r2SCAN+rVV10 gives one Sn adatom on free-standing monolayer 1H-MoS2 carrying a columnar O double substitution of S (adsorbed state, 81-atom supercell of the sheet) a highest occupied level relative to vacuum on the atom side of -4.52 eV and a lowest unoccupied molecular orbital (LUMO) energy with respect to the vacuum on the atom's side of the sheet of -4.33 eV. rev-vdW-DF2 gives an ordered monolayer of the thiol C8H18S (R-SH → RS* + ½ H2, R = octyl) on bare Mo(110) surface (1-molecule cell, 3.58 molecules/nm²) (remark: not checked against measurements) a grafting energy per molecule from the vapour onto the ungrafted surface (favourable when negative) of -3.14 eV, an areal reaction energy ΔE/A (uncoated surface and gas as reference, ΔE < 0 favorable) of -11.2 eV/nm² and a substrate work function before coating of 4.83 eV. ωB97M-V/SMD//B3LYP-D4 with no outer waters and a literature proton hydration energy gives the aqueous equilibrium [Sc(NH3)(H2O)7]³⁺ ⇌ [Sc(NH3)(OH)(H2O)4]²⁺ + 2 H2O + H⁺ (remark: this method missed its lab check; the method's mean absolute error on like measurements is 4.1 log units) an acidity constant pK_a at 25 °C of -4.0 and a standard Gibbs free energy of reaction at 25 °C of -22.8 kJ/mol. transition-state theory on r2SCAN+rVV10 gives the etch step F2(g) → F (near the surface, with no covalent bond to it) + F (on the site's own Si), with none of the surface's bonds parted, where F isn't free, but shares its unpaired electron with O, 2.1 Å away (the first reaction of F2 near the Si-O back bond of (*O)3SiF) on hydroxylated α-cristobalite SiO2(101) surface with a single-silanol density of 4.9 OH/nm² (1.63 nm² slab cell) (remark: this method missed its lab check on barriers; a lower path may exist; a spin crossing wasn't calculated; another bond may react more easily) a log10(rate/s⁻¹) per free site, from the gas at 1 Torr and 25 °C of -14.4, a log10(rate/s⁻¹) per free site, from the gas at 1 Torr and 250 °C of -6.9, a log10(rate/s⁻¹) per free site, from the gas at 1 Torr and 600 °C of -2.7, a lg(k/s⁻¹) at 25 °C, reactant already adsorbed of -8.1 and a lg(k/s⁻¹) at 250 °C, reactant already adsorbed of 0.5.